r²SCAN predicts that an O atom (bonded to 3 In; 2.39 Å from the defect) at interstitial H (charge -1; as H on metal; nearest metals Zn at 1.7 Å, In at 1.9 Å, In at 2.3 Å, In at 3.1 Å and In at 3.4 Å) in amorphous oxide of In and Zn in the atomic ratio 5:1 (remark: such values missed their lab check; a learned potential made the glass; usually not the lowest form at this charge) has a ¹⁷O quadrupolar coupling constant C_Q of 3.94 MHz and an EFG tensor asymmetry of 0.48.